DFT results

## B3 aluminum arsenide, Te–Si complex (Te<sub>As</sub>–Si<sub>Al</sub>), charge state 0, C_3v symmetry
PBEsol at r2SCAN's lattice results
average Si–As bond length (3 bonds of the defect Si, 64-site supercell, single k-point): 2.411 angstrom